When vanadium incorporated on the Cd sublattice in ordered CdTe₀.₇₅Se₀.₂₅ (space group P4̄3m) is calculated with r2SCAN+rVV10 with HSE06 band edges, the unpaired-electron count n_unp at a net charge of +1 is 2 and the unpaired-electron count n_unp at a net charge of 0 is 3.
We ran r2SCAN with HSE06 band edges on a Ge self-interstitial in orthorhombic Ca₂Ge and found that its unpaired-electron count n_unp at a net charge of +1 is 1, its unpaired-electron count n_unp at a net charge of 0 is 2, its unpaired-electron count n_unp at a net charge of -1 is 1 and its unpaired-electron count n_unp at a net charge of -2 is 0.00.
We ran r2SCAN with HSE06 band edges on C incorporated on the N sublattice in N₅Si₃Y (space group P2₁2₁2₁) (site 4a at 0.23 0.15 0.98) and found that its unpaired-electron count n_unp at a net charge of +1 is 0.00, its unpaired-electron count n_unp at a net charge of 0 is 1 and its unpaired-electron count n_unp at a net charge of -1 is 0.00.
When Cr incorporated on the Y sublattice in OS₂Y₂ (space group P2₁/c) (site 4e at 0.36 0.55 0.25) is calculated with r2SCAN with HSE06 band edges (remark: further charges may be stable), the unpaired-electron count n_unp at a net charge of +3 is 2, the unpaired-electron count n_unp at a net charge of +2 is 3, the unpaired-electron count n_unp at a net charge of 0 is 3, the unpaired-electron count n_unp at a net charge of -1 is 4 and the unpaired-electron count n_unp at a net charge of -2 is 5.
When a Bi monovacancy in Ba₂Bi₂Ca (space group Cmc2₁) (site 4a at 0 0.18 0.74) is calculated with r2SCAN+rVV10 with HSE06 band edges, the unpaired-electron count n_unp at a net charge of +2 is 1, the unpaired-electron count n_unp at a net charge of +1 is 0.00 and the unpaired-electron count n_unp at a net charge of 0 is 1.
We ran r2SCAN with HSE06 band edges on Sc incorporated on the Ca sublattice in CaF₂ (space group Pnma) and found that its unpaired-electron count n_unp at a net charge of +1 is 0.00, its unpaired-electron count n_unp at a net charge of 0 is 1, its unpaired-electron count n_unp at a net charge of -1 is 2 and its unpaired-electron count n_unp at a net charge of -2 is 1.
When a S self-interstitial in 3R beta-CCuNS is calculated with r2SCAN with HSE06 band edges, the unpaired-electron count n_unp at a net charge of 0 is 0.00, the unpaired-electron count n_unp at a net charge of -1 is 1 and the unpaired-electron count n_unp at a net charge of -2 is 0.00.
We ran r2SCAN with HSE06 band edges on Cr incorporated on the Y sublattice in FNaO₄PY (space group C2/m) (remark: further charges may be stable) and found that its unpaired-electron count n_unp at a net charge of +1 is 2, its unpaired-electron count n_unp at a net charge of 0 is 3, its unpaired-electron count n_unp at a net charge of -1 is 4, its unpaired-electron count n_unp at a net charge of -2 is 5 and its unpaired-electron count n_unp at a net charge of -3 is 4.